Simulation summary

[HSE06] triclinic As2 Cu5 Sb1 Se8 (space group No. 1), long dopant–dopant distance (remark: doubtful: it includes the strain energy of another functional's geometry): binding energy E_b of the defect pair (negative for attraction) = -1.177 eV
[HSE12s] orthorhombic Mo3 Nb2 Ta1 (space group No. 38): DOS within ~0.2 eV of E_F = 0.617 states/eV per atom
[OFR2] LiTiSi2O6 clinopyroxene (space group No. 15): largest on-site spin moment = 0.845 μB
[PBEsol+DMFT] Rh4Co (space group R-3m), (10-11) surface, 6.9 Å film: largest long-lived d-shell local moment in the paramagnetic state = 1.123 μB, maximum short-time (τ = 0) d-shell moment = 1.776 μB, quasiparticle mass enhancement factor m*/m_b = 1.828